Computed values

With r2SCAN+D3(BJ), we obtain for intermetallic V3Au5 (No. 38) (lattice parameters set to V3Ir5 values) (remark: doubtful) a density of electronic states g(E) within roughly 0.2 eV on either side of the Fermi level of 0.635 states/eV per atom, a spin polarisation near the Fermi level of 31.77 % and a largest on-site spin moment of 1.872 Bohr magnetons.
With HSE, we obtain for intermetallic ZrAuCuAl (No. 216) (lattice parameters set to ZrNiCuAl values) a calculated E_gap of 0.00 eV.